First-principles data

We ran rigid-ion Morse (force field) on strontium orthogermanate (Sr2GeO4) (space group I4/mmm) (+1% equibiaxial strain in (001)) and found that its strain energy is 1.603 meV/atom and its mean in-plane normal stress in the tension-positive convention is 1.895 GPa.